Calculated properties

the F-transfer step from adsorbed SiF2 to the Mo(321) surface, SiF2* → SiF* + F* was studied in harmonic transition-state theory on RPBE//rev-vdW-DF2, where its base-10 logarithm of the forward reaction rate constant in s⁻¹ at 200 °C equals 11.6, its base-10 logarithm of the forward reaction rate constant in s⁻¹ at 300 °C equals 11.9, its base-10 logarithm of the forward reaction rate constant in s⁻¹ at 400 °C equals 12.0, its log10 of the backward rate constant in site⁻¹ s⁻¹ at 300 °C and unit coverages equals 3.3 and its log10 of the reaction probability per gas-surface collision at 300 °C equals 0.0.
S_Si–Ni_i in silicon (spin-polarized, total moment 0 μB at charge state 0 and 1 μB at charge state -1, not the lowest-energy structure but a metastable one at charge state 0) was studied in DD-r2SCAN (remark: it has rearranged away from the named sites; such values missed their lab check), where its reorganisation energy λ for q = 0, starting at the q = -1 equilibrium geometry equals 0.10 eV, its HR factor, q = 0, starting at the q = -1 geometry equals 4.6, its accepting-mode phonon energy ħΩ for charge state 0, along the 0/-1 configuration coordinate equals 21 meV, its reorganisation energy λ for q = -1, starting at the q = 0 equilibrium geometry equals 0.10 eV, its HR factor, q = -1, starting at the q = 0 geometry equals 4.7 and its accepting-mode phonon energy ħΩ for charge state -1, along the 0/-1 configuration coordinate equals 22 meV.
Within RPBE//rev-vdW-DF2, AlH2(acac)(a) → AlH2(a) + acac(a) on iridium(111) (acac: acetylacetonate) (remark: the path may rise further; the barrier may be far too high, as the path may not begin at the reactant's lowest pose; only an estimate, as no saddle converged) is found to have an ETS − E(gas-phase reactant) of 1.60 eV.
Within rev-vdW-DF2//r2SCAN+rVV10, the reaction HfCl4 → HfCl3* + Cl* at a full inhibitor layer of bis(dimethylamino)dimethylsilane (bound by SiMe2(NMe2)2 → SiC4H12N* + C2H6N*; 1.1 per nm²) on bare (100) face of TiN (1.78 nm² supercell) (remark: not checked against measurements) is found to have a transition-state energy relative to the separated reactants of -1.90 eV and a ΔETS, inhibited minus uninhibited surface, each at its best site of -0.23 eV.
A surface O atom (bonded to H and 2 Al, and to Hf of the adsorbate; donating 2 H bonds to O; 0.2 Å above the adsorbate-free surface's top heavy atom) beside intact adsorbed Hf(OiPr)4 on hydroxylated α-Al2O3(0001) surface with 15.3 bridging OH groups per nm² (at a coverage of 0.73/nm²) was studied in r2SCAN ΔSCF on r2SCAN+rVV10 geometries (remark: its lab check passed, but had no case like this), where its BE(O 1s) relative to E_vac of the surface prior to adsorption (single-line experimental calibration) equals 536.00 eV, its oxygen 1s core-electron binding energy shift (ΔCEBE) from the same level in the substrate equals 1.76 eV, its O 1s CLS in the initial-state approximation, relative to the substrate peak equals 1.51 eV and its screening component of the substrate-referenced oxygen 1s binding-energy shift equals 0.25 eV.
The reaction [C6H6N]* + MoCl5 → Cl* + [C6H6N]MoCl4 at a full inhibitor layer of aniline (bound by aniline + OH* → C6H6N* + H2O; 2.7 per nm²) on amorphous MoO3 with 4.1 OH per nm² (a model of molybdenum's native oxide) (1.46 nm² cell) was studied in r2SCAN+rVV10 (remark: not checked against measurements; one patch of a glass that a learned potential made), where its reaction energy before product desorption, relative to the separated reactants equals -0.05 eV.
gaseous Mn(allyl)2 was studied in PBE0-D3(BJ) (remark: a ground state's spin is unsure), where its energy of the sextet relative to the quartet equals 3.1 kJ/mol.
Within transition-state theory on r2SCAN+rVV10, the reaction B-N + NH3 → B-NH2 + H-N of one molecule with one B-N bond in SiBCN (amorphous, 8 at% H, model formula Si28B24N54C8H10) (at one 1.46 Å bond selected for its low-energy transition state, attacked B coordinated to 1 N and 2 C, leaving N to 1 B and 2 Si at 98° and 130° to that bond) (remark: not checked against measurements; the glass is a bond-switching model; this glass's gap and easiest reactions may be those of defects; the attacked bond doesn't fully break; no tunnelling or back reaction) is found to have a log10 rate coefficient (s⁻¹, molecule already at the bond, 400 °C) of 4.9, a base-10 logarithm of the per-bond reaction rate in s⁻¹ under equilibrium with the gas phase (p = 1 bar, T = 400 °C) of 4.7, a log10 rate coefficient (s⁻¹, molecule already at the bond, 900 °C) of 8.5 and a base-10 logarithm of the per-bond reaction rate in s⁻¹ under equilibrium with the gas phase (p = 1 bar, T = 900 °C) of 4.9.
the gas-phase reaction Mg(OtBu)2 → Mg(OtBu) + OtBu was studied in PBE0-D3(BJ), where its Mg-O bond length to the leaving ligand in the reactant equals 1.758 Å, its total Wiberg-Mayer bond order to the dissociating ligand equals 0.31, its relaxed stretching force constant of the bond being broken equals 364 N/m, its net Bader charge on the leaving group in the reactant equals -0.88 e and its unrelaxed electronic dissociation energy equals 386 kJ mol⁻¹.
an isolated pair of neutral Nb atoms (lowest electronic state found, head-on collision, by centre-of-mass energy) was studied in scalar-relativistic MP2 (remark: not checked against measurements), where its distance of closest approach at 100 eV equals 1.113 Å, its distance of closest approach at 300 eV equals 0.902 Å and its distance of closest approach at 1000 eV equals 0.661 Å.
Within DFT-HSE06, wurtzite GaN with La on 4.17% of the cation sites (stress-free, one quasi-random Ga46La2N48 cell) (remark: not checked against measurements) is found to have a unit-cell dimension a of 3.218 Å and a cell parameter c of 5.222 Å.
The mean spectrum of 8 random O atoms in a-InGaZnO4 (defect-free, melt-quenched sample 4, broadened by 1 eV, energy scale aligned to the experimental peak of ZnO) was studied in r2SCAN with a full core hole (remark: such values missed their lab check; a learned potential made the glass), where its X-ray absorption onset E_onset at the O K edge (0.25 Mb criterion) equals 532.05 eV, its normalized first moment of the O K-edge XAS spectrum over 528–548 eV equals 538.60 eV and its O K-edge XAS peak position (only peak) equals 534.2 eV.